DFT results

compound	symmetry	functional	remark	mean electron mass [electron masses]
Y6InGaN8 (yttrium indium gallium nitride)	C2/m	DFT (PBE)	doubtful	0.34